| Compound | Space group | Case | expt. | Theory | Remark | Result |
|---|---|---|---|---|---|---|
| InBi | P4/nmm, tetragonal | +2.4% uniaxial strain along [001], other dimensions held | - | PBEsol+SOC | - | density of states N(E) averaged over approximately EF ± 0.2 eV 0.188 states/eV per atom |
| LiCuBi2S6 | R3, rhombohedral | -1.2% biaxial strain in the (0001) plane | - | DFT-PBEsol | - | density of states N(E) averaged over approximately EF ± 0.2 eV 0.700 states/eV per atom; energy difference ΔE with respect to the unstrained lattice 1.395 meV per atom; mean in-plane stress (negative in compression) -0.805 GPa |
| SiGe | C2/m, monoclinic | +0.75% biaxial strain in the (100) plane | - | Tersoff (force field) | - | energy difference ΔE with respect to the unstrained lattice 1.397 meV per atom; mean in-plane stress (negative in compression) 1.388 GPa |
| HfZr3Se8 | P-3m1, trigonal | +1.5% biaxial strain in the (0001) plane, other dimensions held | - | r2SCAN+rVV10 | - | energy difference ΔE with respect to the unstrained lattice 5.046 meV per atom; mean in-plane stress (negative in compression) 2.045 GPa |
| VCrBr6 | - | sheet, on the lattice of VCrCl6 | - | hybrid DFT (HSE06) | - | net magnetization 0.62 Bohr magnetons per atom |
| c-Na3PSe4 | - | - | - | DFT-PBEsol | - | arithmetic mean of the Voigt and Reuss shear moduli 7.53 GPa; polycrystalline Young's modulus (Hill) 20.42 GPa; elastic stiffness c11 40.77 GPa; elastic stiffness c12 15.29 GPa; elastic stiffness c44 5.21 GPa |
| SnSi4C5 | R3m, rhombohedral | +2.4% biaxial strain in the (11-20) plane | - | GFN1-xTB (tight binding) | - | mh* (harmonic average over directions) 1.131 m_e; energy difference ΔE with respect to the unstrained lattice 17.68 meV per atom; mean in-plane stress (negative in compression) 9.812 GPa |
| La2ScInO6 | Fm-3m, cubic | - | - | DFT-PBE | - | V/N 14.1 Å3/atom |
| TiO2 | P42/mnm | on the lattice of SnO2 | unstrained TiO2 (rutile, P42/mnm): bulk modulus 224 GPa | rigid-ion Morse (force field) | - | K0 108 GPa |
| ScInGa2O6 | R3 | +1.5% biaxial strain in the (0001) plane | - | DFT (r2SCAN) | - | energy difference ΔE with respect to the unstrained lattice 6.142 meV per atom; mean in-plane stress (negative in compression) 6.097 GPa |
| CuSe | P63/mmc, hexagonal | started as NiAs type | CuSe (α, P63/mmc): formation enthalpy -39.5 kJ/mol (298.15 K, direct synthesis calorimetry) | DFT-PBE | - | formation energy -0.06 eV per atom |
| YAlO3 | R-3c, rhombohedral | -3.6% uniaxial strain along [0001], other dimensions held | - | PET-OMat-S (machine-learned potential) | without LO-TO splitting | highest phonon wavenumber at q = 0 (without LO–TO splitting) 778 cm-1 |
| Sc4InN5 | I4/m | - | - | PET-OMat-S+D3(BJ) (machine-learned potential) | - | elastic stiffness c44 146.6 GPa; Hill-averaged Poisson ratio 0.218; vL (polycrystal) 8.562 km s⁻¹; S-wave velocity of the polycrystalline material 5.143 km s⁻¹; Debye characteristic temperature from elastic data 749.9 K |
| GaYBN3 | Cmcm, orthorhombic | - | - | rev-vdW-DF2 | doubtful | mh* (harmonic average over directions) 0.818 m_e |
| Sr4Ni9O17 | C2, monoclinic | - | - | PBE+U | - | lattice parameter a 10.56 angstrom; length of lattice vector b 6.157 angstrom; c lattice constant 11.86 angstrom; angle β between the conventional lattice vectors a and c 98.00 deg |
| LuCu6Al6 | Immm, orthorhombic | +0.8% biaxial strain in the (001) plane | - | DFT-PBE | - | d_max from Cu to its first coordination shell 2.745 angstrom; strain perpendicular to the (001) plane -0.429 % |
| Ge2S3Se | P3m1, trigonal | - | - | PET-OMAD-S+D3(BJ) (machine-learned potential) | without LO-TO splitting | highest phonon wavenumber at q = 0 (without LO–TO splitting) 399 cm-1 |
| PdTe | P42/m, tetragonal | - | - | DFT (r2SCAN) | - | density of states N(E) averaged over approximately EF ± 0.4 eV 0.242 states/eV per atom |
| VPbS2 | P63/mmc, hexagonal | -1% biaxial strain in the (11-20) plane | - | DFT-PBEsol | doubtful | density of states N(E) averaged over approximately EF ± 0.2 eV 0.325 states/eV per atom |
| Mo4S5Se3 | Pm, monoclinic | +1.6% biaxial strain in the (001) plane | - | HSE06@PBE | - | calculated min. direct gap 1.703 eV |
| GeBi2SeTe3 | Imm2, orthorhombic | - | - | DFT-PBE | - | formation energy -0.10 eV per atom |
| HgCd2SeTe2 | P3m1, trigonal | - | - | SevenNet-l3i5 (machine-learned potential) | without LO-TO splitting | highest phonon wavenumber at q = 0 (without LO–TO splitting) 162 cm-1 |
| WVSi2 | Pmm2 | +1.2% biaxial strain in the (010) plane | - | PBEsol+SOC | - | density of states N(E) averaged over approximately EF ± 0.2 eV 0.613 states/eV per atom; average band velocity magnitude at EF 3.307 10⁵ m/s |
| La2YScO6 | Amm2, orthorhombic | - | - | DFT-PBEsol | doubtful | formation energy -3.56 eV per atom |